Computed values

r2SCAN+rVV10 predicts that the reaction Hf(NMe2)4 → C8H23HfN4* + H* (by C-H scission; Hf(NMe2)4 = tetrakis(dimethylamido)hafnium) at a full inhibitor layer of trimethoxy(propyl)silane (bound by Si(nPr)(OMe)3 → SiC5H13O2* + CH2O* + ½ H2; 2.0 per nm²), less one molecule per cell, on W (110), bare (1.48 nm² cell) (remark: the reference layer relaxed to a lower form) has a reacting C-H distance at the transition state of 1.47 Å, a reacting H-W distance at the transition state of 1.84 Å and a reacting C-W distance at the transition state of 2.51 Å.
r2SCAN+rVV10 predicts that the reaction Ru(EtCp)2 → C14H17Ru* + H* (by C-H scission; Ru(EtCp)2 = bis(ethylcyclopentadienyl)ruthenium) at a full inhibitor layer of methanesulfonic acid (bound by MeSO3H → CH3SO3* + ½ H2; 5.7 per nm²), less one molecule per cell, on Ru (0001), bare (1.57 nm² cell) has a reacting C-H distance at the transition state of 1.85 Å, a reacting H-Ru distance at the transition state of 1.66 Å and a reacting C-Ru distance at the transition state of 2.28 Å.